{"compound": "lanthanum iridium platinum germanide La3Ir2Pt2Ge4", "space_group": "Immm", "method": "r²SCAN", "elastic stiffness constant C11 [GPa]": 163, "elastic stiffness constant C12 [GPa]": 95.8, "elastic stiffness constant C13 [GPa]": 85.8, "elastic stiffness constant C22 [GPa]": 214, "elastic stiffness constant C23 [GPa]": 111, "elastic stiffness constant C33 [GPa]": 206}